When TiWCP [P-6m2] (+1% uniaxial strain along [0001], other dimensions held) is calculated with DFT (PBEsol), the N(E) within ~0.2 eV of E_F is 0.415 states/eV per atom, the ΔE vs. the undeformed cell is 1.515 meV/atom and the longitudinal stress in uniaxial tension (+) or compression (−) is 3.873 GPa. We ran r2SCAN+rVV10 on PbMgS2 [P-6m2] and found that its N(E) within ~0.2 eV of E_F is 0.147 states/eV per atom. When L10 PtZn (-2.4% biaxial strain in the (001) plane) is calculated with MS2, the N(E) within ~0.2 eV of E_F is 0.246 states/eV per atom and the average v_F is 11.15 10⁵ m/s. When WPtS₄ [P6̄m2] (+2% biaxial strain in the (0001) plane) is calculated with GFN1-xTB (tight binding), the N(E) within ~0.2 eV of E_F is 0.598 states/eV per atom, the ΔE vs. the undeformed cell is 3.392 meV/atom and the average in-plane stress (σ_xx + σ_yy)/2 (tensile > 0) is 1.922 GPa. We ran DFT (PBEsol) on full-Heusler TiNi₂Sn and found that its N(E) within ~0.2 eV of E_F is 0.647 states/eV per atom and its average v_F is 3.093 10⁵ m/s. When Ga [Cmce] (+1% biaxial strain in the (100) plane) is calculated with DFT (PBEsol) (remark: doubtful), the N(E) within ~0.2 eV of E_F is 0.196 states/eV per atom. When RuCuAl₄ [Cmmm] (-0.5% biaxial strain in the (100) plane) is calculated with optB88-vdW, the N(E) within ~0.2 eV of E_F is 0.366 states/eV per atom, the ΔE vs. the undeformed cell is 0.518 meV/atom and the average in-plane stress (σ_xx + σ_yy)/2 (tensile > 0) is -1.106 GPa. We ran LDA (VWN) on VTaC₂ [R3̄m] and found that its N(E) within ~0.2 eV of E_F is 0.422 states/eV per atom and its average v_F is 4.786 10⁵ m/s. We ran DFT (PBE) on Zr₂NbO₆ [Immm] and found that its N(E) within ~0.2 eV of E_F is 0.626 states/eV per atom. When FeTaS₄ [P6̄m2] (+3% biaxial strain in the (0001) plane) is calculated with DFT (PBE), the N(E) within ~0.2 eV of E_F is 0.681 states/eV per atom, the degree of spin polarisation around E_F is -20.48 % and the largest on-site spin moment is 1.557 μB. We ran DFT (PBEsol) on Ag₃CuPd₂Sn₂ [Pm] and found that its N(E) within ~0.2 eV of E_F is 0.361 states/eV per atom. We ran DFT (PBE) on FeCoNi [P3m1] and found that its N(E) within ~0.2 eV of E_F is 1.160 states/eV per atom, its average v_F is 2.554 10⁵ m/s, its degree of spin polarisation around E_F is -70.10 % and its largest on-site spin moment is 2.446 μB. We ran SCAN on Na4HgTl3 [P-4m2] (remark: doubtful) and found that its N(E) within ~0.2 eV of E_F is 0.222 states/eV per atom. When Ti₃VB₄ [Pm] (+3% biaxial strain in the (001) plane) is calculated with DFT (PBE), the N(E) within ~0.2 eV of E_F is 0.548 states/eV per atom, the ΔE vs. the undeformed cell is 27.05 meV/atom and the average in-plane stress (σ_xx + σ_yy)/2 (tensile > 0) is 13.38 GPa. We ran r2SCAN+rVV10 on MoReS₄ [P6̄m2] (at 2 GPa) and found that its N(E) within ~0.2 eV of E_F is 0.501 states/eV per atom. When Fe₄Co₃Ni [I4/mmm] (+2.4% biaxial strain in the (100) plane) is calculated with DFT (PBEsol), the N(E) within ~0.2 eV of E_F is 1.040 states/eV per atom, the degree of spin polarisation around E_F is -70.10 % and the largest on-site spin moment is 2.859 μB. We ran LDA (VWN) on HfMo₂Se₆ [P3̄m1] and found that its N(E) within ~0.2 eV of E_F is 0.386 states/eV per atom. When SrPb₃ [Pm3̄m] (+3% biaxial strain in the (111) plane) is calculated with DFT (LDA), the N(E) within ~0.2 eV of E_F is 0.321 states/eV per atom, the ΔE vs. the undeformed cell is 12.95 meV/atom and the average in-plane stress (σ_xx + σ_yy)/2 (tensile > 0) is 2.232 GPa. We ran DFT (r2SCAN) on ScNbSi [Fmmm] (+2.25% shear strain between [001] and [010]) and found that its N(E) within ~0.2 eV of E_F is 0.467 states/eV per atom, its ΔE vs. the undeformed cell is 2.186 meV/atom and its stress in shear is 1.763 GPa. We ran DFT (PBEsol) on WReS₂Te₂ [P6̄m2] and found that its N(E) within ~0.2 eV of E_F is 0.334 states/eV per atom. We ran DFT (PBEsol) on CuCo₃ [P6̄m2] (+3.38% shear strain between [1-100] and [0001]) and found that its N(E) within ~0.2 eV of E_F is 1.032 states/eV per atom, its average v_F is 2.725 10⁵ m/s, its degree of spin polarisation around E_F is -67.14 %, its largest on-site spin moment is 1.650 μB, its ΔE vs. the undeformed cell is 2.750 meV/atom and its stress in shear is 2.426 GPa. We ran DFT (PBE) on VAuZn₂ [P4/mmm] (on the lattice of MnAuZn2) and found that its N(E) within ~0.2 eV of E_F is 0.554 states/eV per atom and its average v_F is 4.139 10⁵ m/s. When GeSn [Fm3̄m] is calculated with DFT (LDA), the N(E) within ~0.2 eV of E_F is 0.514 states/eV per atom, the average v_F is 13.48 10⁵ m/s, the VRH shear modulus G is 22.72 GPa, the E_Hill is 61.55 GPa, the elastic stiffness coefficient c11 is 156.3 GPa and the elastic stiffness coefficient c12 is 27.73 GPa. We ran DFT (LDA) on AuAgIn [P6₃/mmc] and found that its N(E) within ~0.2 eV of E_F is 0.228 states/eV per atom.